crystal; symmetry; theory; remark; result
Li3SmBi2S6; C2/m; r²SCAN; 4f levels left out; "energy above hull 0.0 meV/atom; density 5.02 g/cm³; formation energy with spin-orbit coupling -1.209 eV/atom"
GeHf₂Ni; P2₁/m; r²SCAN; -; "colour CIELAB (L*) 73; colour CIELAB (a*) 5; colour CIELAB (b*) 7; colour CIELAB (C*) 8"